First-principles data

Formula  Symmetry  Method  Refractive index at long wavelengths  Electronic permittivity  Refractive index at 589 nm  Birefringence at long wavelengths  Birefringence at 589 nm  Abbe number
H3SI  R3m  r²SCAN+rVV10 shifted to the HSE06 gap  2.09  4.37  2.17  0.230  0.268  18